Calculated properties

Within ωB97M-V//ωB97X-D3(BJ), the gas-phase dissociation Mo(CO)(PF3)⁻ → Mo(CO)⁻ + PF3 (remark: not checked against measurements; a ground state's spin is unsure; spin-contaminated) is found to have a dissociation energy D_0 of 1.94 eV.
MoOCl4 adsorbed on bare Mo(110) (coverage 0.89 per nm², reacted: split into MoOCl (on Mo) and 3 × Cl (on Mo), 3 Mo-Cl bonds opened) was studied in rev-vdW-DF2 (remark: the same calculation in r2SCAN+rVV10 missed its lab check), where its ΔE_ads, reactive, from the gas phase (exothermic < 0) equals -8.03 eV.
the decomposition of adsorbed MoO(HCl)N to adsorbed MoON and HCl over the Mo/N-terminated (001) surface of β-Mo2N was studied in harmonic transition-state theory on optB88-vdW//rev-vdW-DF2 (remark: the same calculation in rev-vdW-DF2 missed its lab check on barriers), where its log10 of the forward rate coefficient in s⁻¹ at 200 °C equals 7.5, its log10 of the forward rate coefficient in s⁻¹ at 300 °C equals 8.5, its log10 of the forward rate coefficient in s⁻¹ at 400 °C equals 9.2 and its log10 of the reverse rate coefficient in s⁻¹ per surface site at 300 °C, for unit coverages of the reacting species equals 8.6.
the gas-phase abstraction Ru(PhEt)(chd) + CH3 → Ru(cyclo[CH2CHCHCHCHCH])(PhEt) + CH4 (PhEt: ethylbenzene, chd: 1,3-cyclohexadiene) was studied in transition-state theory with Eckart tunneling on ωB97M-V//ωB97X-D3(BJ) (remark: not checked against measurements), where its decadic logarithm of the reaction rate constant in cm³ per molecule per second at 100 °C in the high-pressure limit equals -18.0, its decadic logarithm of the reaction rate constant in cm³ per molecule per second at 200 °C in the high-pressure limit equals -17.2, its decadic logarithm of the reaction rate constant in cm³ per molecule per second at 300 °C in the high-pressure limit equals -16.5 and its decadic logarithm of the reaction rate constant in cm³ per molecule per second at 400 °C in the high-pressure limit equals -16.1.
gaseous RhF4 (name: rhodium tetrafluoride) was studied in CCSD(T)//ωB97X-D3(BJ) (remark: not checked against measurements; a large triples correction), where its vertical IE equals 12.93 eV and its VDE (anion) equals 5.30 eV.
Within PBE0-D3(BJ)//ωB97X-D3(BJ), the gas-phase dissociative ionization e⁻ + Ga(SH) → Ga⁺ + SH + 2 e⁻ (remark: not checked against measurements) is found to have a thermochemical threshold at 0 K of 9.58 eV.
Within rev-vdW-DF2, the reaction AlH(CH3)2Cl* + Cu* → AlH(CH3)Cl* + Cu(CH3)* on Al-terminated θ-CuAl2(001) (remark: this method missed its lab check; an adsorbate has partly split; the surface itself rearranges; further bonds break past the saddle) is found to have an activation barrier from reactants adsorbed at infinite separation of 0.82 eV.
Within ωB97M-V//r2SCAN+rVV10, an inhibitor layer of HCOOH (bound by HCOOH + OH* → CHO2* + H2O) on a-HfO2 (6.7 OH/nm²) (supercell area of 1.19 nm²) (remark: r2SCAN+rVV10 missed its lab check on layers' densities and losses; one patch of a glass that a learned potential made) is found to have a reaction energy per added molecule from 5 to 5.9 per nm² of -0.08 eV and a reaction energy per added molecule from 5.9 to 6.7 per nm² of 0.13 eV.
Within DD-RSH-CAM, the point defect Sb_Te in 2H-MoTe2 (P63/mmc) (remark: may be too deep; this method missed its lab check) is found to have a transition level ε(-/0) measured from the VBM of 0.22 eV and a transition level ε(-/0) measured down from the CBM of 0.92 eV.
Within RPBE + harmonic transition-state theory on rescaled rev-vdW-DF2 geometries and vibrations, outward migration of nitrogen at Ru(0001) (N coverage 10.5 atoms/nm² (6 per cell), most weakly bound atom moving from its most stable subsurface site (depth ≤ 2.15 Å) to its most stable surface site, the rest staying adsorbed) (remark: not checked against measurements) is found to have a log₁₀[k(200 °C)/s⁻¹] of 0.5, a log₁₀[k(300 °C)/s⁻¹] of 2.8 and a log₁₀[k(400 °C)/s⁻¹] of 4.3.
C on N's site next to a vacancy of Al in wurtzite AlN (P63mc) (charge -1, spin 1/2, about Cs symmetry, nucleus: N with 3 Al at 1.80 to 1.83 Å, 3.44 Å from the atom with the most spin, mean of 2 alike) was studied in r2SCAN on HSE06 geometries (remark: this charge is never the stable one), where its ¹⁴N nuclear quadrupole coupling constant equals 0.87 MHz and its Voronoi spin population of the atom equals 0.075 electrons.
Within r2SCAN+rVV10, a surface Ge atom (bonded to Cl and 3 Si; 2.1 Å below the surface's top heavy atom) of chlorine-passivated Si0.5Ge0.5(100)-2×1 surface (one Cl on each dimer atom) (remark: one random arrangement of the alloy) is found to have a Ge-Cl bond distance of 2.16 Å, a smallest bond length d(Ge–Si) of 2.40 Å and a distance from Ge to its farthest bonded Si neighbor of 2.46 Å.